We ran r²SCAN+rVV10 on orthorhombic RbPd4S2 [Cmmm] and found that its transport spin polarization (negative if minority spins dominate) is 5 %, its root-mean-square band velocity at E_F is 2.50 10⁵ m/s, its ħω_p (minimum over directions) is 0.90 eV, its resistivity scaling figure of merit ρ_0 × λ is 22.9 10⁻¹⁶ Ω m², its best-axis ρλ product is 15.6 10⁻¹⁶ Ω m² and its worst-axis ρλ product is 107.7 10⁻¹⁶ Ω m².